Q: What does PBEsol give for TaO2 (I41/amd)?
A: The electronic density of states near the Fermi level (within about 0.2 eV) is 0.223 states/eV per atom and the ΔE relative to the rutile structure is 2.07 meV/atom.

Q: What does HSE06 give for CdPb4S3Se2 (I4/mmm) (on the lattice of MgPb4S3Se2)?
A: The calculated bandgap energy is 1.23 eV.

Q: What does r²SCAN give for SnZn2SeS2 (C2/m, #12)?
A: The formation energy from the elements is -0.47 eV atom⁻¹.

Task: estimate the LDA result for InPS (C2/m, #12).
Answer: average electron effective mass 0.23 mₑ